## L21 Co2FeGa, at 600 K
r2SCAN results
median free path (heat carriers): 12 nm
median speed (heat carriers): 2.6 km/s
median lifetime (heat carriers): 4.5 ps

## La2TeF4 (R-3m), at 600 K
r2SCAN results
frequency below which heat is carried (50%): 59 cm-1
frequency below which heat is carried (90%): 150 cm-1

## Ca2HfZrN4 (P2/m, #10), at 600 K
r2SCAN results
frequency below which heat is carried in 100 nm grains (50%): 152 cm-1
frequency below which heat is carried in 100 nm grains (90%): 369 cm-1

## SrNi2TeO6 (R3, #146)
r2SCAN+U results
mean on site force constant (Sr): 152 N/m
mean on site force constant (Ni): 177 N/m
mean on site force constant (Te): 688 N/m
mean on site force constant (O): 214 N/m

## Ge3TeSe2 (P2_1/m, #11)
HSE06 + SOC results
undoped conductivity over relaxation time (300 K): 0.00065 ×10¹⁸ per Ω m s
undoped conductivity over relaxation time (600 K): 0.097 ×10¹⁸ per Ω m s
undoped conductivity over relaxation time (900 K): 0.62 ×10¹⁸ per Ω m s

## NiScGaO4 (Imma, #74), at 600 K
r2SCAN+U results
frequency below which heat is carried in 100 nm grains (50%): 103 cm-1
frequency below which heat is carried in 100 nm grains (90%): 280 cm-1

## La3ZnO (Imma, #74)
r2SCAN+rVV10 results
mean on site force constant (La): 89 N/m
mean on site force constant (Zn): 41 N/m
mean on site force constant (O): 98 N/m

## ThOTe (P4/nmm, #129), at 600 K
r2SCAN+rVV10 results
lattice thermal conductivity: 2.6 W/(m K)
isotopically pure lattice thermal conductivity: 2.6 W/(m K)
lattice thermal conductivity in 100 nm grains: 2.2 W/(m K)
lattice thermal diffusivity: 1.4 mm²/s
isochoric heat capacity: 1.86 MJ/(m³ K)
heat capacity weighted anharmonic linewidth percent of frequency: 3.9

## TlYTe2 (R-3m, #166)
r2SCAN+rVV10 and r2SCAN results
electron Frohlich coupling: 1.83
electron polaron binding: 31 meV
hole Frohlich coupling: 0.824
hole polaron binding: 14 meV
hole polaron mass: 0.24 m_e
mean longitudinal polar phonon: 17 meV

## RbAsO2 (Pbcm, #57), at 300 K
r2SCAN results
lattice thermal conductivity: 2.3 W/(m K)
isotopically pure lattice thermal conductivity: 2.4 W/(m K)
lattice thermal conductivity in 100 nm grains: 1.9 W/(m K)
lattice thermal diffusivity: 1.4 mm²/s
isochoric heat capacity: 1.73 MJ/(m³ K)
heat capacity weighted anharmonic linewidth percent of frequency: 3.8

## CaCu5-type YFe5 (P6/mmm, #191)
r2SCAN results
remark: without LO-TO splitting
highest zone-center phonon: 309 cm-1

## trigonal Y2O2S, holes
r2SCAN + SOC results
Seebeck coefficient at 300 K (doping 1e+18 per cm³): 597 μV/K
Seebeck coefficient at 300 K (doping 1e+19 per cm³): 400 μV/K
Seebeck coefficient at 300 K (doping 1e+20 per cm³): 217 μV/K
Seebeck coefficient at 300 K (doping 1e+21 per cm³): 70 μV/K